First-principles data

- chlorine on the Co sublattice at the Σ11 (113)[1-10] symmetric tilt grain boundary in fluorite CoSi2, 1.07 solute atoms per nm²: r²SCAN (remark: not checked against measurements) segregation energy at the most favourable site relative to the corresponding bulk CoSi2 site, negative if bound -0.91 eV